{"compound": "Rb2HgF4", "space_group": "R3m", "method": "DFT-HSE06", "ΔHf [eV per atom]": -2.2}
{"compound": "CsCuI2", "space_group": "I-4m2", "method": "DFT-r2SCAN", "ΔHf [eV per atom]": -1.0}
{"compound": "Sr12Pd7", "space_group": "P-6", "method": "DFT-r2SCAN", "ΔHf [eV per atom]": -0.4}
{"compound": "Ca5Ni2O8", "space_group": "Immm", "method": "DFT-r2SCAN", "ΔHf [eV per atom]": -2.4}
{"compound": "Y(CN2)I", "space_group": "Pmmn", "method": "r2SCAN+rVV10", "ΔHf [eV per atom]": -1.1}
{"compound": "MgFeF5", "space_group": "C2/c", "method": "r2SCAN+U", "ΔHf [eV per atom]": -3.1}
{"compound": "MoO2(OH)2", "space_group": "Cmc21", "method": "r2SCAN+D4", "ΔHf [eV per atom]": -1.6, "experiment": "MoO2(OH)2 (P-1): formation enthalpy = -256.9 kcal/mol (298 K, white form)"}
{"compound": "La2AsTe", "space_group": "I41/amd", "method": "DFT-r2SCAN", "ΔHf [eV per atom]": -1.9}
{"compound": "Ca4SeS3", "space_group": "Cmmm", "method": "r2SCAN+rVV10", "ΔHf [eV per atom]": -2.4}
{"compound": "BaTe2O7", "space_group": "C2/c", "method": "DFT-r2SCAN", "ΔHf [eV per atom]": -1.5}
{"compound": "AgFeF4", "space_group": "R-3", "method": "DFT-r2SCAN", "ΔHf [eV per atom]": -2.1}
{"compound": "Cs2KSbBr6", "space_group": "Fm-3m", "method": "HSEsol", "ΔHf [eV per atom]": -1.4}
{"compound": "Bi6Cr2O15", "space_group": "Ccc2", "method": "r2SCAN+rVV10", "ΔHf [eV per atom]": -1.6}
{"compound": "BaPdSb", "space_group": "Pnma", "system": "no spin", "method": "DFT-r2SCAN", "ΔHf [eV per atom]": -0.9}
{"compound": "lutetium fluoride", "space_group": "Cmcm", "method": "r2SCANh", "ΔHf [eV per atom]": -4.4, "experiment": "LuF3 (orthorhombic, Pnma): formation enthalpy = -1681.1 kJ/mol (298 K)"}
{"compound": "delafossite AgTaN2", "space_group": "R-3m", "method": "HSEsol", "ΔHf [eV per atom]": -0.6}
{"compound": "CdP8Te", "space_group": "P2", "method": "DFT-r2SCAN", "ΔHf [eV per atom]": -0.1}
{"compound": "Lu2FeAlO6", "space_group": "P21/c", "method": "DFT-r2SCAN", "ΔHf [eV per atom]": -3.2}
{"compound": "LaNiO3", "space_group": "I4/mcm", "method": "r2SCAN+U", "ΔHf [eV per atom]": -2.5}
{"compound": "As4OS3·H2O", "space_group": "P1", "method": "r2SCAN+D4", "ΔHf [eV per atom]": -0.5}
{"compound": "BaSrSbCl", "space_group": "Pnma", "method": "r2SCAN+rVV10", "ΔHf [eV per atom]": -1.9}
{"compound": "HoPd4Au3", "space_group": "I4/mmm", "method": "vdW-DF3-opt2", "ΔHf [eV per atom]": -0.5}
{"compound": "Co2PtS3", "space_group": "P-4m2", "method": "r2SCAN+rVV10", "ΔHf [eV per atom]": -0.5}
{"compound": "Li3Ni4Al9", "space_group": "Pm-3m", "method": "DFT-PBE", "ΔHf [eV per atom]": -0.4}